Simulation summary

| formula | space group | system | method | remark | E$_{ZPL}$ (electron capture, initial charge +2) [eV] | Franck-Condon shift d$_{FC}$ for capture of an electron by a center of charge +2 [eV] | average phonon energy for electron capture in charge state +2 [meV] | Huang–Rhys factor (lower bound) for electron capture in the +2 charge state | classical electron capture barrier ΔE$_{b}$ (initial charge +2) [eV] | photoluminescence peak energy for radiative recombination of a conduction-band electron with the defect in charge state +2 [eV] |
|---|---|---|---|---|---|---|---|---|---|---|
| 3C-SiC | F-43m | interstitial Cr | HSE06 | a lower state may be missing; this method missed its lab check on levels | 1.51 | 0.38 | 93 | 4.1 | 0.84 | 1.13 |